We ran PBEsol on HSE06 geometries on a silicon–nitrogen defect pair (Si_La–N_O) in hexagonal La2O3 (charge -1, spin 1/2, on the O site with 4 La at a mean 2.39 Å, about C1 symmetry, nucleus: La with 7 O at 2.32 to 2.79 Å, 3.86 Å from the atom with the most spin) (remark: this charge is never the stable one; the cell is far too small for this state; the isotropic part lacks core polarization) and found that its isotropic hyperfine constant a_iso of ¹³⁹La is 23.6 MHz and its anisotropic ¹³⁹La hyperfine coupling constant b (A∥ = a + 2b) is -0.37 MHz.